Calculated properties

When WNBr<sub>3</sub> (Pmc2<sub>1</sub>) is calculated with r2SCAN+rVV10, the volume is 29.1 Å³/atom.